{"formula": "fourth transition state in the aqueous oxidation of the Ge-Si bond of GeH2F-SiH3 (a cluster model of SiGe) by HO2⁻", "case": "3 further explicit waters, etchant at 1 mol/L, multistep oxidation; at this point: Ge-O forms and O-O breaks", "xc": "ωB97M-V/SMD//B3LYP-D4", "WBI of the Ge–Si bond to the leaving group": 0.20, "intrinsic atomic orbital (IAO) charge on the Ge center [e]": 0.22, "q_IAO(leaving Si) [e]": 0.93, "Wiberg index of the developing Ge···O bond": 0.06}
{"formula": "the first transition state in the aqueous cleavage of the Ge-Si bond of Ge(SiH3)2(OH)-SiH3 (a cluster model of SiGe) by water (helped by NH3)", "case": "3 further explicit waters, etchant at 1 mol/L, associative path; at this point: Ge-O forms and H transfer", "xc": "ωB97M-V/SMD//B3LYP-D4", "WBI of the Ge–Si bond to the leaving group": 0.96, "intrinsic atomic orbital (IAO) charge on the Ge center [e]": 0.32, "q_IAO(leaving Si) [e]": 0.43, "Wiberg index of the developing Ge···O bond": 0.14}
{"formula": "intermediate in the aqueous oxidation of the Ge-Si bond of Ge(SiH3)3-SiH3 (a cluster model of SiGe) by H2O2 with HF", "case": "3 further explicit waters, etchant at 1 mol/L, its parts already together, multistep oxidation; at this point: with the bond whole", "xc": "ωB97M-V/SMD//B3LYP-D4", "WBI of the Ge–Si bond to the leaving group": 0.88, "intrinsic atomic orbital (IAO) charge on the Ge center [e]": -0.32, "q_IAO(leaving Si) [e]": 0.59}